{"compound": "zirconium disilicide (ZrSi2)", "space_group": "Cmcm, No. 63", "system": "suspended (110)-oriented film, 0.48 nm in thickness,, 8 atomic layers, symmetric Si termination, as-cut d_12 = 0.37 Å to the subsurface Si layer", "method": "PBEsol on rescaled r2SCAN geometries", "remark": "this method missed its lab check on elements' work functions; partly reconstructed from the ideal cut", "Φ [eV]": 4.63}
{"compound": "first transition state in the aqueous oxidation of the Si-H bond of SiH(GeH3)2-H (a cluster model of SiGe) by ClO⁻", "system": "3 further explicit waters, etchant at 1 mol/L, multistep oxidation; at this point: Si-O forms", "method": "ωB97M-V/SMD//B3LYP-D4", "Wiberg bond index of the Si–H bond to the leaving group": 0.94, "charge of the central Si in Knizia's intrinsic atomic orbital scheme [e]": 0.42, "IAO atomic charge on the departing H atom [e]": -0.14, "WBI of the forming Si–O bond": 0.17}
{"compound": "molybdenum (Mo)", "space_group": "Im-3m, No. 229", "system": "(100) cleavage through a layer of substitutional Ca on Mo sites, Ca coverage 2.52 atoms nm⁻² or 1 per 4 primitive 1×1 cells, no net cell charge, cleavage through a 1.58 Å interlayer gap", "method": "RPBE on rescaled r2SCAN geometries", "remark": "not checked against measurements; may be of another magnetic state", "relaxed work of separation W_sep (both surfaces combined) [J/m²]": 4.21}
{"compound": "adsorbate-free Ta (110) facet", "system": "surface Ta atom (bonded to 10 Ta, and to As of the adsorbate; 0.1 Å above the adsorbate-free surface's top heavy atom) beside reacted AsH3 (split into As (on Ta) and 3 × H (on Ta)), coverage = 0.81/nm2", "method": "r2SCAN+rVV10", "remark": "other products may be lower", "d_min(Ta–Ta) [Å]": 2.82, "largest bond length d(Ta–Ta) [Å]": 3.33, "tantalum–arsenic bond distance to the adsorbate [Å]": 2.92}
{"compound": "a single Co adatom at an A step (with a square microfacet) of Au(111)", "method": "RPBE", "remark": "the same calculation in r2SCAN+rVV10 missed its lab check on barriers", "hop barrier on the terrace at the top of the step [eV]": 0.114, "hop barrier for an adatom attached at the step's foot, moving along the step [eV]": 0.572, "step-descent barrier by hopping, from the upper step edge [eV]": 0.375, "Ehrlich–Schwöbel barrier via hopping (saddle-point energy at the step minus that on the terrace) [eV]": 0.218, "downhill exchange barrier at the step, from the upper edge [eV]": 0.028, "Ehrlich–Schwoebel barrier for exchange (step-descent saddle energy minus terrace saddle energy) [eV]": -0.128}
{"compound": "amorphous In-Ga-Zn-O (In:Ga:Zn = 3:1:2)", "system": "O atom (bonded to 1 In, 1 Ga and 1 Zn; 1.72 Å from the defect) at an O vacancy holding two H (charge +2; as one H on metal and a hydroxyl; the missing O was bonded to 1 In and 2 Zn; nearest metals Zn at 1.9 Å, Zn at 2.0 Å, In at 2.1 Å, In at 3.3 Å and Ga at 3.4 Å)", "method": "HSE06 on r2SCAN geometries", "remark": "such values missed their lab check; a learned potential made the glass; the sign means little, as η is near 1", "¹⁷O C_Q [MHz]": 4.31}
{"compound": "the gas-phase dissociative ionization e⁻ + Ti(CH2Ph)Cl3 → TiCl3⁺ + CH2Ph + 2 e⁻", "method": "B2GP-PLYP-D3(BJ)//ωB97X-D3(BJ)", "remark": "not checked against measurements; spin-contaminated", "thermochemical onset at 0 K [eV]": 10.97}
{"compound": "gas-phase ligand-exchange reaction TiF4 + SiCl(CH3)3 → TiClF3 + SiF(CH3)3", "method": "ωB97X-D3(BJ)", "Ti–F interatomic distance for the bond that reacts in the first reactant [Å]": 1.74, "Mayer bond index for the Ti-F bond that reacts in the first reactant": 0.98, "Hirshfeld charge of Ti in the first reactant [e]": 0.84, "Si–Cl bond length (reacting bond, second reactant) [Å]": 2.08, "Si–Cl Mayer bond order in the second reactant (reacting bond)": 1.09, "Hirshfeld charge at the Si center of the second reactant [e]": 0.39}